First-principles data

compound & system & method & remark & E_a for desorption of the gaseous product (Arrhenius, 250 °C) [eV] & log10 A (s⁻¹) for desorption of the gaseous product at 250 °C & base-10 logarithm of the product desorption rate constant in s⁻¹ at 250 °C \\
\hline
amorphous SiO₂ with 4.1×10¹⁴ OH/cm² & reaction OH* + imidazole → N2C3H3* + H2O, 1.45 nm² cell, gas at 10 Pa & transition-state theory on r2SCAN+rVV10 & not checked against measurements; one patch of a glass that a learned potential made; the reference surface relaxed to a lower form; the slab has a lower form & 0.24 & 15.2 & 12.8 \\